Simulation summary

r2SCAN+rVV10 predicts that a Cu$_\text{Bi}$ center in rhombohedral Bi$_{2}$Se$_{3}$ has a distance between Cu and its nearest neighbor Se in the -1 charge state of 2.35 Å and a copper displacement from the lattice site in the -1 charge state of 1.09 Å.